Q: What does one-shot HSE06 on r2SCAN+rVV10 orbitals and geometries give for a substrate-free ZrO2 film with a thickness of 6 cation layers, cut parallel to the (010) plane of the polar Pca21 crystal (polarization along c, HCl adsorbed on both sides, 2 per side per 27 Å² surface cell) (remark: not checked against measurements; the bare film is only metastable)?
A: The [E(slab + n HCl) − E(bare slab) − n E(HCl)]/n is -1.621 eV.

Task: estimate the PBEsol on r2SCAN+rVV10 geometries result for a free-standing (101) film of 5 cation layers cut from tetragonal (P42/nmc) Hf0.5Zr0.5O2 (indexed on a 3.6 × 3.6 × 5.2 Å cell, Hf and Zr in alternate planes, with 2 × (O replaced by NH) on each face per 45 Å² cell) (remark: not checked against measurements; the bare film is only metastable).
Answer: reaction energy relative to the bare film per O replaced by NH, with NH3 consumed and H2O released (negative if favorable) 0.931 eV

Task: estimate the r2SCAN+rVV10 result for a substrate-free HfO2 film with a thickness of 6 cation layers, cut parallel to the (010) plane of the polar Pca21 crystal (polarization along c, NH3 adsorbed on both sides, 1 per side per 26 Å² surface cell) (remark: not checked against measurements; the bare film is only metastable).
Answer: [E(slab + n NH3) − E(bare slab) − n E(NH3)]/n -1.772 eV